First-principles data

## adsorbed MoOCl$_4$ on Mo(110) with preadsorbed Cl at 8.0 atoms/nm², surface cell area 1.12 nm²
rev-vdW-DF2 results
remark: the layer rearranges into a higher form than its reference, and a lower one may exist; an adsorbed state may be short-lived
nearest surface Mo distance from adsorbate Cl: 2.49 Å
nearest surface Mo distance from adsorbate O: 2.15 Å
longest Mo-Cl bond length in the adsorbate: 2.50 Å
intramolecular Mo–O bond length of the adsorbed species: 2.02 Å